Calculated properties

hybrid DFT (HSE06) predicts that an Y–vacancy defect pair (Y_Hf–Va_O) in ferroelectric orthorhombic HfO2 (ground-state structure at each charge state q) (remark: not checked against measurements) has a ΔEf (q = -1, EF = E_VBM) at a hydrostatic volume change ΔV/V0 = -1.5% of 100 meV, a ΔEf (q = -1, EF = E_VBM) at a hydrostatic volume change ΔV/V0 = +1.5% of -100 meV, a formation enthalpy change of the defect in charge state -1 with -2% equibiaxial strain in the (001) plane, Fermi energy at the valence-band edge of 152 meV, a formation enthalpy change of the defect in charge state -1 with +2% equibiaxial strain in the (001) plane, Fermi energy at the valence-band edge of -206 meV, a formation energy relative to the unstrained crystal at -1% strain under [100] uniaxial stress, charge -1, Fermi energy at the valence band edge of 0 meV and a formation energy relative to the unstrained crystal at +1% strain under [100] uniaxial stress, charge -1, Fermi energy at the valence band edge of -4 meV.